Simulation summary

Calculations on a single Ru adatom at a close-packed step on vicinal Pd(100) with transition-state theory on RPBE with PBEsol's prefactor (remark: the same calculation in r2SCAN+rVV10 missed its lab check on barriers; the adatom is metastable, as it's lower once it enters or rearranges the surface; the slab's magnetism may be an artefact) yield a rate constant k(25 °C) per path for terrace hops of 1.6e-05 s⁻¹, a rate constant k(100 °C) per path for terrace hops of 0.047 s⁻¹, a rate constant k(250 °C) per path for terrace hops of 440 s⁻¹ and a rate constant k(400 °C) per path for terrace hops of 69000 s⁻¹.
With transition-state theory on RPBE with r²SCAN+rVV10's prefactor, we obtain for one adsorbed Os atom at a B-type step (triangular, {111}-like step face) on Os(0001) (remark: the same calculation in r2SCAN+rVV10 missed its lab check on barriers) a rate constant k(25 °C) per path for terrace hops of 0.077 s⁻¹, a rate constant k(100 °C) per path for terrace hops of 43 s⁻¹, a rate constant k(250 °C) per path for terrace hops of 59000 s⁻¹ and a rate constant k(400 °C) per path for terrace hops of 3.3e+06 s⁻¹.
Calculations on Al/Al(111), single adatom at an A-type step with alternating Al and In edge atoms with transition-state theory on RPBE with r²SCAN+rVV10's prefactor (remark: the same calculation in r2SCAN+rVV10 missed its lab check on barriers; the adatom is metastable, as it's lower once it enters or rearranges the surface; the added element's arrangement is assumed; only a scale, as the barrier is under 3 kT) yield a rate constant k(25 °C) per path for terrace hops of 3.5e+11 s⁻¹, a rate constant k(100 °C) per path for terrace hops of 5.5e+11 s⁻¹, a rate constant k(250 °C) per path for terrace hops of 9.3e+11 s⁻¹ and a rate constant k(400 °C) per path for terrace hops of 1.3e+12 s⁻¹.
Calculations on a single Zr adatom at a close-packed step on vicinal Rh(100) with transition-state theory on PBEsol (remark: the same calculation in r2SCAN+rVV10 missed its lab check on barriers) yield a rate constant k(25 °C) per path for terrace hops of 0.032 s⁻¹, a rate constant k(100 °C) per path for terrace hops of 19 s⁻¹, a rate constant k(250 °C) per path for terrace hops of 28000 s⁻¹ and a rate constant k(400 °C) per path for terrace hops of 1.6e+06 s⁻¹.
Calculations on a single aluminum adatom at the B-type step edge, with its triangular microfacet, on gold (111) with transition-state theory on r²SCAN+rVV10 (remark: this method missed its lab check on barriers; the adatom is metastable, as it's lower once it enters or rearranges the surface; only a scale, as the barrier is under 3 kT) yield a rate constant k(250 °C) per path for terrace hops of 4e+11 s⁻¹ and a rate constant k(400 °C) per path for terrace hops of 6.5e+11 s⁻¹.
With transition-state theory on RPBE with r²SCAN+rVV10's prefactor, we obtain for a lone In adatom at a square-microfaceted A step on Cu(111) (remark: the same calculation in r2SCAN+rVV10 missed its lab check on barriers; only a scale, as the barrier is under 3 kT) a rate constant k(25 °C) per path for terrace hops of 3.7e+11 s⁻¹, a rate constant k(100 °C) per path for terrace hops of 4.4e+11 s⁻¹, a rate constant k(250 °C) per path for terrace hops of 5.3e+11 s⁻¹ and a rate constant k(400 °C) per path for terrace hops of 5.9e+11 s⁻¹.
With transition-state theory on RPBE with PBEsol's prefactor, we obtain for a single Zn adatom at a close-packed step on vicinal V(110) (remark: the same calculation in r2SCAN+rVV10 missed its lab check on barriers; the program warned about an electronic state; only a scale, as the barrier is under 3 kT) a rate constant k(25 °C) per path for terrace hops of 8.2e+10 s⁻¹, a rate constant k(100 °C) per path for terrace hops of 1.4e+11 s⁻¹, a rate constant k(250 °C) per path for terrace hops of 2.7e+11 s⁻¹ and a rate constant k(400 °C) per path for terrace hops of 3.9e+11 s⁻¹.